MACE-MPA-0 (machine-learned potential) run on InBNP in P3m1 finished: formation energy per atom = -0.10 eV atom⁻¹
PBEsol run on Ni9Pt2Fe in Cmmm (remark: doubtful: it includes the strain energy of another functional's geometry) finished: formation energy per atom = -0.05 eV atom⁻¹
WC run on ordered Hf0.25Zr0.25Ti0.5Si in Pmmm finished: formation energy per atom = -0.56 eV atom⁻¹
SevenNet-l3i5 (machine-learned potential) run on Ge2OF5 in C2/m finished: formation energy per atom = -2.18 eV atom⁻¹
r2SCAN run on NbTiS3Te in P3m1 (remark: doubtful: it includes the strain energy of another functional's geometry) finished: formation energy per atom = -1.09 eV atom⁻¹
rVV10 run on ordered TaGe0.5Sn0.5 in P3m1 finished: formation energy per atom = 0.51 eV atom⁻¹
revPBE run on Al4InScN6 in Cm (remark: doubtful: it includes the strain energy of another functional's geometry) finished: formation energy per atom = -1.19 eV atom⁻¹
LDA run on MnFe2PtCo8 in Pmm2 (remark: doubtful: it includes the strain energy of another functional's geometry) finished: formation energy per atom = 0.03 eV atom⁻¹